We ran r2SCAN on La2Ni3Ge [R-3m] and found that its lowest optical phonon at the zone centre (negative if imaginary) is 65.99 cm⁻¹.
When Be₂PbS₃ (beryllium lead sulfide) [P3̄m1] is calculated with PET-MAD-S 1.6 (machine-learned potential), the lowest optical phonon at the zone centre (negative if imaginary) is -254.3 cm⁻¹.
We ran HSE06 on intermetallic MgAu₂ZnSn [P3m1] and found that its lowest optical phonon at the zone centre (negative if imaginary) is 43.13 cm⁻¹.
We ran PBEsol on K₂Li₂SnTe₄ (potassium lithium tin telluride) [C222] and found that its lowest optical phonon at the zone centre (negative if imaginary) is 32.34 cm⁻¹.